First-principles data

With GGA-PBEsol, we obtain for PbSiGe₂ in R3m (uniaxial strain ε = -2% along [11̄00]) a calculated band gap of 0.00 eV. With r2SCAN meta-GGA, we obtain for Ga6AlSb7 in Imm2 a calculated band gap of 0.57 eV. With HSE06@PBE, we obtain for PbZnSSe in P3m1 (remark: doubtful: the step to a band edge, which was taken from another method's bands, may not hold here) a calculated band gap of 0.55 eV. With PBE0@PBE, we obtain for TlNaF₂ in R3̄m (using the KNaF₂ cell parameters) a calculated band gap of 4.03 eV. With r2SCAN meta-GGA, we obtain for AlTaO4 in Cmc21 (-1.5% biaxial strain in the (001) plane) a calculated band gap of 4.13 eV. With mBJ, we obtain for Cd2ZnTe3 in I-4m2 (-2% biaxial strain in the (001) plane) a calculated band gap of 1.80 eV. With LDA+SOC, we obtain for MoSi2-type Hf₂Cu in I4/mmm (under biaxial strain of +1.6% in the (001) plane) a calculated band gap of 0.00 eV. Calculations on ordered In₀.₅Ga₀.₅S₀.₁₂₅Se₀.₈₇₅ in P3m1 (P = 4 GPa) with PBE+D3(BJ) yield a calculated band gap of 0.64 eV. Calculations on WCrN in P4/nmm (+2% [110] uniaxial strain, lateral dimensions fixed) with GGA-PBE yield a calculated band gap of 0.00 eV. Calculations on SrHfCu₁₀ in P6/mmm (under biaxial strain of +0.75% in the (101̄0) plane) with GGA-PBEsol yield a calculated band gap of 0.00 eV. Calculations on K₂SnBr₃I₃ in Fmm2 with HSEsol yield a calculated band gap of 1.20 eV. With GGA-PBEsol, we obtain for Mg₃CdZn₂Te₆ in P3m1 a calculated band gap of 1.23 eV. Calculations on ordered PbS₀.₅Se₀.₂₅Te₀.₂₅ in Pm (under biaxial strain of +2.25% in the (100) plane) with r2SCAN+rVV10 yield a calculated band gap of 0.28 eV. Experimentally, BaTiO3 (P4mm) has a band gap of 3.3 eV (n-type). With HSE06+D3(BJ)-ATM, we obtain for 6H-BaTiO₃ (uniaxial strain ε = -1% along [11̄00]) a calculated band gap of 3.29 eV. With GGA-PBE, we obtain for MoW₂S₉ in Cmmm (P = 3 GPa) a calculated band gap of 0.00 eV. With HSE06@PBE, we obtain for Al₃P₂As in C222 (under biaxial strain of +1.6% in the (001) plane) a calculated band gap of 2.01 eV.